Calculated properties

Q: What does r2SCAN meta-GGA give for an O atom (bonded to 4 In; 2.46 Å from the defect) at interstitial H (charge -1; as a hydroxyl; nearest metals Zn at 2.3 Å, In at 2.6 Å, In at 2.7 Å, In at 3.0 Å and In at 3.0 Å) in In-Ga-Zn oxide (amorphous, 2:1:1 metal atomic ratio) (remark: not checked against measurements; a learned potential made the glass; it may ionize in a larger cell; metals trap two of the electrons, and in HSE06 such forms are almost never as stable as charge +1; without the cell's charged background, about 0.2 eV higher per unit of positive charge; with the core hole its sign may differ)?
A: The initial-state O 1s binding-energy shift (relative to its element's mean in the defect-free film) is -0.34 eV and the initial-state O 1s binding-energy shift (relative to the same atom without the defect) is -0.21 eV.

Task: estimate the r2SCAN meta-GGA result for an O atom (bonded to 1 Ga and 2 Zn; 2.94 Å from the defect) at an O vacancy holding one H (charge +1; as H on metal; the missing O was bonded to 2 Ga and 1 Zn; nearest metals Ga at 1.8 Å, Ga at 1.9 Å, Zn at 2.6 Å, Zn at 3.0 Å and Zn at 3.2 Å) in amorphous InGaZnO4 of low density (5.24 g/cm³) (remark: not checked against measurements; a learned potential made the glass; without the cell's charged background, about 0.2 eV higher per unit of positive charge; with the core hole its sign may differ).
Answer: initial-state O 1s binding-energy shift (relative to its element's mean in the defect-free film) -0.19 eV and initial-state O 1s binding-energy shift (relative to the same atom without the defect) 0.14 eV

Q: What does r2SCAN meta-GGA give for an O atom (bonded to 2 In and 1 Ga; 3.91 Å from the defect) at interstitial H (charge +1; as a hydroxyl; nearest metals Ga at 2.3 Å, Ga at 2.5 Å, Ga at 2.6 Å, In at 2.7 Å and In at 3.5 Å) in In-Ga-Zn oxide (amorphous, 2:2:1 metal atomic ratio) (remark: not checked against measurements; a learned potential made the glass; includes a lasting rearrangement of the glass; without the cell's charged background, about 0.2 eV higher per unit of positive charge; with the core hole its sign may differ)?
A: The initial-state O 1s binding-energy shift (relative to its element's mean in the defect-free film) is 0.15 eV and the initial-state O 1s binding-energy shift (relative to the same atom without the defect) is 0.03 eV.

Q: What does r2SCAN meta-GGA give for an O atom (bonded to 3 In and 1 Ga; 2.84 Å from the defect) at an O vacancy (charge +2; the missing O was bonded to 1 In, 1 Ga and 2 Zn; nearest metals Zn at 2.0 Å, Zn at 2.3 Å, In at 2.6 Å, Ga at 2.9 Å and Ga at 3.2 Å) in In-Ga-Zn oxide (amorphous, 5:1:3 metal atomic ratio) (remark: not checked against measurements; a learned potential made the glass; includes a lasting rearrangement of the glass; without the cell's charged background, about 0.2 eV higher per unit of positive charge; with the core hole its sign may differ)?
A: The initial-state O 1s binding-energy shift (relative to its element's mean in the defect-free film) is -0.09 eV and the initial-state O 1s binding-energy shift (relative to the same atom without the defect) is -0.50 eV.

Q: What does r2SCAN meta-GGA give for an O atom (bonded to 3 In and 1 Zn; 2.83 Å from the defect) at an O vacancy holding one H (charge +1; as H on metal; the missing O was bonded to 4 In; nearest metals In at 2.1 Å, In at 2.2 Å, In at 2.3 Å, In at 2.6 Å and In at 3.5 Å) in In-Ga-Zn oxide (amorphous, 10:1:1 metal atomic ratio) (remark: not checked against measurements; a learned potential made the glass; without the cell's charged background, about 0.2 eV higher per unit of positive charge; with the core hole its sign may differ)?
A: The initial-state O 1s binding-energy shift (relative to its element's mean in the defect-free film) is 0.48 eV and the initial-state O 1s binding-energy shift (relative to the same atom without the defect) is -0.01 eV.

Task: estimate the r2SCAN meta-GGA result for an O atom (bonded to 4 Zn; 2.81 Å from the defect) at interstitial H (charge -1; as H on metal; nearest metals Zn at 1.6 Å, Zn at 1.8 Å, Zn at 2.3 Å, Zn at 3.1 Å and In at 3.3 Å) in amorphous In-Zn oxide (In:Zn = 1:2) (remark: not checked against measurements; a learned potential made the glass; usually not the lowest form at this charge; includes a lasting rearrangement of the glass; without the cell's charged background, about 0.2 eV higher per unit of positive charge; with the core hole its sign may differ).
Answer: initial-state O 1s binding-energy shift (relative to its element's mean in the defect-free film) -0.08 eV and initial-state O 1s binding-energy shift (relative to the same atom without the defect) 0.08 eV

Task: estimate the r2SCAN meta-GGA result for an O atom (bonded to 3 Ga; 2.56 Å from the defect) at an O vacancy (charge 0; the missing O was bonded to 1 In and 2 Ga; nearest metals Ga at 1.5 Å, Ga at 1.6 Å, In at 2.3 Å, Zn at 3.1 Å and Ga at 3.4 Å) in In-Ga-Zn oxide (amorphous, 1:1:2 metal atomic ratio) (remark: not checked against measurements; a learned potential made the glass; with the core hole its sign may differ).
Answer: initial-state O 1s binding-energy shift (relative to its element's mean in the defect-free film) 0.55 eV and initial-state O 1s binding-energy shift (relative to the same atom without the defect) -0.05 eV

Q: What does r2SCAN meta-GGA give for an O atom (bonded to 3 In and 1 Zn; 3.77 Å from the defect) at an O vacancy holding one H (charge -1; as H on metal; the missing O was bonded to 4 In; nearest metals In at 1.9 Å, In at 2.1 Å, In at 2.3 Å, In at 2.6 Å and Zn at 3.1 Å) in a-InZnO (In:Zn = 1:1) (remark: not checked against measurements; a learned potential made the glass; it may ionize in a larger cell; metals trap two of the electrons, and in HSE06 such forms are almost never as stable as charge +1; without the cell's charged background, about 0.2 eV higher per unit of positive charge; with the core hole its sign may differ)?
A: The initial-state O 1s binding-energy shift (relative to its element's mean in the defect-free film) is -0.02 eV and the initial-state O 1s binding-energy shift (relative to the same atom without the defect) is -0.08 eV.

Q: What does r2SCAN meta-GGA give for an O atom (bonded to 1 In, 1 Ga and 1 Zn; 2.85 Å from the defect) at interstitial H (charge +1; as a hydroxyl; nearest metals Zn at 2.3 Å, Ga at 2.5 Å, In at 2.7 Å, Zn at 2.8 Å and Ga at 3.0 Å) in In-Ga-Zn oxide (amorphous, 1:2:1 metal atomic ratio) (remark: not checked against measurements; a learned potential made the glass; includes a lasting rearrangement of the glass; without the cell's charged background, about 0.2 eV higher per unit of positive charge; with the core hole its sign may differ)?
A: The initial-state O 1s binding-energy shift (relative to its element's mean in the defect-free film) is -0.53 eV and the initial-state O 1s binding-energy shift (relative to the same atom without the defect) is -0.25 eV.

Task: estimate the r2SCAN meta-GGA result for an O atom (bonded to 3 In and 1 Zn; 3.53 Å from the defect) at interstitial H (charge +1; as a hydroxyl; nearest metals Zn at 2.6 Å, In at 2.7 Å, Zn at 2.8 Å, In at 2.9 Å and In at 3.2 Å) in a-InZnO (In:Zn = 5:1) (remark: not checked against measurements; a learned potential made the glass; without the cell's charged background, about 0.2 eV higher per unit of positive charge; with the core hole its sign may differ).
Answer: initial-state O 1s binding-energy shift (relative to its element's mean in the defect-free film) -0.16 eV and initial-state O 1s binding-energy shift (relative to the same atom without the defect) -0.02 eV

Task: estimate the r2SCAN meta-GGA result for an O atom (of a hydroxyl; neighbours Ga at 1.92 Å (which has 5 O), Ga at 2.02 Å (4 O); H at 0.969 Å; 0.97 Å from the defect) at interstitial H (charge -1; as a hydroxyl; nearest metals Ga at 2.4 Å, Ga at 2.5 Å, Ga at 2.9 Å, In at 3.1 Å and Ga at 3.3 Å) in amorphous In-Ga-Zn oxide (In:Ga:Zn = 1:4:1) (remark: not checked against measurements; a learned potential made the glass; metals trap two of the electrons, and in HSE06 such forms are almost never as stable as charge +1; without the cell's charged background, about 0.2 eV higher per unit of positive charge; with the core hole its sign may differ).
Answer: initial-state O 1s binding-energy shift (relative to its element's mean in the defect-free film) -0.05 eV and initial-state O 1s binding-energy shift (relative to the same atom without the defect) 0.18 eV

Task: estimate the r2SCAN meta-GGA result for an O atom (bonded to 2 In, 1 Ga and 1 Zn; 3.97 Å from the defect) at interstitial H (charge -1; as a hydroxyl; nearest metals In at 2.6 Å, In at 2.6 Å, In at 3.2 Å, Ga at 3.3 Å and Zn at 3.7 Å) in In-Ga-Zn oxide (amorphous, 3:1:1 metal atomic ratio) (remark: not checked against measurements; a learned potential made the glass; metals trap two of the electrons, and in HSE06 such forms are almost never as stable as charge +1; without the cell's charged background, about 0.2 eV higher per unit of positive charge; with the core hole its sign may differ).
Answer: initial-state O 1s binding-energy shift (relative to its element's mean in the defect-free film) 0.09 eV and initial-state O 1s binding-energy shift (relative to the same atom without the defect) -0.08 eV

Q: What does r2SCAN meta-GGA give for an O atom (neighbours Zn at 1.93 Å (which has 4 O), Zn at 1.96 Å (4 O), Zn at 2.00 Å (4 O), In at 2.29 Å (5 O); 2.48 Å from the defect) at an O vacancy (charge +2; the missing O was bonded to 1 In, 1 Ga and 2 Zn; nearest metals Zn at 2.1 Å, Zn at 2.1 Å, In at 2.4 Å, Ga at 2.6 Å and In at 3.0 Å) in In-Ga-Zn oxide (amorphous, 2:1:3 metal atomic ratio) (remark: not checked against measurements; a learned potential made the glass; without the cell's charged background, about 0.2 eV higher per unit of positive charge; with the core hole its sign may differ)?
A: The initial-state O 1s binding-energy shift (relative to its element's mean in the defect-free film) is 0.48 eV and the initial-state O 1s binding-energy shift (relative to the same atom without the defect) is 0.49 eV.

Q: What does r2SCAN meta-GGA give for an O atom (neighbours Ga at 1.83 Å (which has 4 O), Zn at 1.93 Å (4 O), Zn at 1.97 Å (5 O)) in a-GaZnO (Ga:Zn = 1:1) (undefected host, quenched structure no. 1) (remark: not checked against measurements; a learned potential made the glass)?
A: The initial-state O 1s binding-energy shift (relative to its element's mean in the defect-free film) is -0.31 eV.

Task: estimate the r2SCAN meta-GGA result for an O atom (bonded to 2 In and 1 Ga; 3.07 Å from the defect) at interstitial H (charge -1; as a hydroxyl; nearest metals In at 2.6 Å, In at 2.7 Å, In at 3.0 Å, In at 3.0 Å and In at 3.1 Å) in In-Ga-Zn oxide (amorphous, 3:1:2 metal atomic ratio) (remark: not checked against measurements; a learned potential made the glass; the structure isn't a minimum in HSE06; it may ionize in a larger cell; metals trap two of the electrons, and in HSE06 such forms are almost never as stable as charge +1; includes a lasting rearrangement of the glass; without the cell's charged background, about 0.2 eV higher per unit of positive charge; with the core hole its sign may differ).
Answer: initial-state O 1s binding-energy shift (relative to its element's mean in the defect-free film) 0.18 eV and initial-state O 1s binding-energy shift (relative to the same atom without the defect) -0.01 eV

Task: estimate the r2SCAN meta-GGA result for an O atom (bonded to 1 In, 1 Ga and 2 Zn; 2.92 Å from the defect) at an O vacancy holding one H (charge +1; as H on metal; the missing O was bonded to 1 Ga and 2 Zn; nearest metals Ga at 1.7 Å, Zn at 1.9 Å, Zn at 2.9 Å, Ga at 3.4 Å and Zn at 3.4 Å) in In-Ga-Zn oxide (amorphous, 1:1:4 metal atomic ratio) (remark: not checked against measurements; a learned potential made the glass; without the cell's charged background, about 0.2 eV higher per unit of positive charge; with the core hole its sign may differ).
Answer: initial-state O 1s binding-energy shift (relative to its element's mean in the defect-free film) 0.99 eV and initial-state O 1s binding-energy shift (relative to the same atom without the defect) 0.25 eV